r²SCAN+rVV10 gives monoclinic Sr(OH)2·H2O (Cm) a mean atomic volume of 10 A^3/atom. DFT-r2SCAN gives tetragonal LiAgO2 (I4122) a mean atomic volume of 12 A^3/atom.